Simulation summary

* amorphous GeO$_{2}$ network, reaction Ge-O + CH3OH → Ge-OCH3 + H-O of one molecule with one Ge-O bond, reaction at the bond whose TS lies lowest of those examined: r²SCAN on r²SCAN+rVV10 geometries (remark: barely checked against measurements; a learned potential made the glass; probably about 0.2 eV too low, to judge by coupled cluster on molecules; the attacked bond doesn't fully break) activation barrier (from the molecule's lowest state beside the bond) 0.54 eV
* pristine bixbyite Y$_{2}$O$_{3}$(111), etch step *OH + *OH → *O + H2O(g) (H2O forming from OH and a neighbouring OH; once the site has reacted with 2 HCl), 1.94 nm² slab model: HSE06-D3(BJ)//r²SCAN+rVV10 calculated gap of the thin slab with its surface states (after the step, with any gaseous product gone) 4.28 eV, highest occupied level of the slab (after the step, with any gaseous product gone, relative to vacuum) -6.79 eV, lowest unoccupied level of the slab (after the step, with any gaseous product gone, relative to vacuum) -2.51 eV